First-principles data

r²SCAN molecular dynamics predicts that the recoil ejection of AlF from the surface of initially clean Al(111) with 3.6 F atoms added per nm² (4.942 eV outward recoil normal to the surface applied to all of AlF including shared ligands, one trajectory, 8 Al-Al and 1 F-Al bonds to the surface, Al 3.72 Å below the highest atom, A = 0.83 nm², T = 0 K) has a height gain of the AlF after 155.97 fs of 3.51 Å and a height gain of the AlF after 208.27 fs of 4.01 Å.